First-principles data

formula & symmetry & system & method & remark & result \\
\hline
CdZn7Se8 & F-43m & Se on Cd's site & r2SCAN with HSE06 band edges & further charges may be stable & no. of unpaired electrons for defect charge +2 0.00; no. of unpaired electrons for defect charge +1 1; no. of unpaired electrons for defect charge 0 0.00; no. of unpaired electrons for defect charge -2 0.00 \\
BiRu2O6 & #162 & (10-12) surface, top layer O, then Ru & r²SCAN & - & γ_surf 0.89 J/m2 \\
Bi2Al4O9 & Pbam & (021) surface, ending in O over AlO, from the bulk band edges & r²SCAN & - & electron affinity 3.15 eV \\
InMo3Se3 & #176 & neutral In-site vacancy, In-rich regime & r2SCAN+rVV10 & - & unrelaxed defect formation energy 0.10 eV; ΔM_tot 0.0 μB \\
Cd3Te2Se & #9 & Te on the Se site, at the chemical potential limit most favorable to the defect & r2SCAN+rVV10 with HSE06 band edges & - & ΔHf (EF = E_VBM + Eg/2) 0.04 eV \\
ScVO2(SeO3)2 & #14 & N dopant on an O site, 4e position (0.5, 0.57, 0.97), grown under conditions most conducive to this defect & r2SCAN with HSE06 band edges & - & ΔHf (EF = E_VBM + Eg/2) 3.80 eV \\
Sr2ZnHfS5 & #36 & (100) surface, top layer Sr2ZnHfS5, then Sr2ZnHfS5 & r²SCAN & - & occupied surface-state level above the bulk VBM 0.29 eV; average surface stress (fxx + fyy)/2 (positive in tension) 0.0 N/m \\
Zr4CN3 & #221 & (100) surface, top layer Zr2N2, then Zr2CN & r²SCAN & - & WF 2.13 eV \\